r2SCAN meta-GGA predicts that the Co-Co pair (Co on Cu's site) in Cu (Fm-3m) (108-site supercell, 2.52 Å apart, on lattice sites 2.53 Å apart, sharing 4 host neighbours, parallel moments) has a relaxation volume difference ΔΩ_rel (pair minus sum of isolated defects) of -0.6 Å³, a largest displacement among the host lattice atoms of 0.01 Å, a QTAIM atomic charge q(Co) of 0.17 e, a closest Co-Cu contact of 2.53 Å and a displacement of Co from the ideal lattice site of 0.00 Å.

r2SCAN meta-GGA predicts that the Ru-Cl pair (Ru on Mo's site and Cl on Mo's site) in Mo (Im-3m) (108-site supercell, 3.04 Å apart, on lattice sites 2.73 Å apart, sharing no host neighbours) has a relaxation volume difference ΔΩ_rel (pair minus sum of isolated defects) of -0.5 Å³, a largest displacement among the host lattice atoms of 0.07 Å, a QTAIM atomic charge q(Ru) of -0.79 e, a closest Ru-Mo contact of 2.66 Å, a displacement of Ru from the ideal lattice site of 0.06 Å and a QTAIM atomic charge q(Cl) of -0.78 e.

r2SCAN meta-GGA predicts that the Cu-Cl pair (Cu on Ru's site and Cl off-centre on a vacant Ru site) in Ru (P63/mmc) (96-site supercell, 3.50 Å apart, on lattice sites 3.79 Å apart, sharing 2 host neighbours, Cl beside 3 Ru) has a relaxation volume difference ΔΩ_rel (pair minus sum of isolated defects) of 0.0 Å³, a largest displacement among the host lattice atoms of 0.08 Å, a QTAIM atomic charge q(Cu) of 0.05 e, a closest Cu-Ru contact of 2.64 Å, a displacement of Cu from the ideal lattice site of 0.01 Å and a QTAIM atomic charge q(Cl) of -0.47 e.